compound & space group & theory & result \\
\hline
Ti5SiB2 & I4/mcm & r2SCAN meta-GGA & volume 13.4 Å³ per atom \\
Al$_5$Bi$_3$O$_{12}$ & Ia-3d, #230 & r2SCAN meta-GGA & quadrupole coupling size (O) 1.13 MHz; highest NQR line (O) 0.323 MHz \\
Al$_3$Cu$_2$Hf$_2$NiY & Amm2, #38 & r2SCAN meta-GGA & elastic constant (C44) 62.3 GPa; elastic constant (C55) 104 GPa; elastic constant (C66) 86.3 GPa \\
Mg3IrPd2Sn3 & P-62m & r2SCAN meta-GGA & plasma frequency 4.26 eV; rms Fermi velocity 6.57 ×10⁵ m/s; resistivity times mean free path 19.7 ×10⁻¹⁶ Ω m²; lowest plasma frequency 4.09 eV; highest plasma frequency 4.58 eV; resistivity times mean free path along best axis 14.7 ×10⁻¹⁶ Ω m² \\
Br$_5$CdKRb$_2$ & I4/mcm, #140 & r2SCAN+rVV10 & energy above hull 48 meV/atom; cohesive energy 2.91 eV/atom; density 3.87 g/cm³ \\
Cs2CaGeBr6 & Fm-3m & r2SCAN+rVV10 & mean electron mass 0.49 electron masses \\
Rb4CdU3O12 & Im-3m & r2SCAN meta-GGA & distance to the next valence band 0.00 eV \\
Na3V(CO3)(PO4) & P21/m & r2SCAN+U & volume 11.8 Å³ per atom \\
CoTaY & P4/nmm, #129 & r2SCAN meta-GGA & plasma frequency 3.81 eV; rms Fermi velocity 3.65 ×10⁵ m/s; resistivity times mean free path 12.9 ×10⁻¹⁶ Ω m²; lowest plasma frequency 2.88 eV; highest plasma frequency 4.20 eV; resistivity times mean free path along best axis 10.7 ×10⁻¹⁶ Ω m² \\
AcN$_3$Np & R-3c, #167 & r2SCAN meta-GGA & calculated least direct gap 1.16 eV; calculated band gap with spin-orbit coupling 0.43 eV \\
CaS$_4$TaTl & P2$_1$/m, #11 & r2SCAN+rVV10 & nearest neighbours (Ta–S) 2.25 Å; nearest neighbours (Ca–S) 2.88 Å; nearest neighbours (Tl–S) 3.14 Å \\
Al$_3$FePd$_{12}$ & P4/mmm, #123 & r2SCAN meta-GGA & nearest neighbours (Fe–Pd) 2.72 Å; nearest neighbours (Pd–Al) 2.72 Å; nearest neighbours (Pd–Pd) 2.72 Å \\